crystal; space group; theory; volume [Å³/atom]
barium manganese rhodium phosphide BaMnRhP2; I-4m2; DFT-LDA; 18.2
barium strontium zirconium oxide Ba2SrZr3O9; P3m1; GGA-PBEsol; 14.4
lanthanum tin telluride La2Sn2Te; R-3m; HSEsol+SOC; 31.1
nickel copper antimonide Ni2CuSb; Fm-3m; HSE06 hybrid DFT; 13.0
Ca3Pd6Sn2Pb intermetallic; C2/m; GGA-PBEsol; 20.5
Ag3In2I5; C2/m; HSE06 hybrid DFT; 34.2
CsRbGeBr4; I4mm; HSE06 hybrid DFT; 38.6
calcium gold ruthenium silicide CaAuRuSi2; I-4m2; r²SCAN-L; 17.5